Simulation summary

Y2HfS5 (011) surface (Pnma) / band alignment in G0W0 (on r2SCAN's bands) / ionisation energy by G0W0 5.64 eV / electron affinity by G0W0 3.31 eV
ZnAlON (010) surface (Pmc21) / band alignment in G0W0 (on r2SCAN's bands) (remark: about 0.5 eV less on a face of like energy) / ionisation energy by G0W0 7.52 eV / electron affinity by G0W0 3.41 eV